LiInSe2 (space group I-42d), on the lattice of LiGaSe2 by HSE06 → calculated smallest valence-to-conduction band gap at the same k-point 2.760 eV [experiment: unstrained LiInSe2 (Pna21): band gap = 2.85 eV]
ilmenite-type zinc metagermanate (space group R-3, no. 148), +2.4% biaxial strain in the (0001) plane by r2SCAN+SOC → calculated smallest valence-to-conduction band gap at the same k-point 2.983 eV
LiNbO3-type magnesium titanate (space group R3c, no. 161), +1% biaxial strain in the (10-10) plane by optPBE-vdW → calculated smallest valence-to-conduction band gap at the same k-point 3.513 eV [experiment: unstrained MgTiO3 (geikielite, R-3): band gap = 3.7 eV]
Mg2CdSe2Te (space group Cmc21, no. 36) by DD-RSH-CAM+SOC → calculated smallest valence-to-conduction band gap at the same k-point 3.164 eV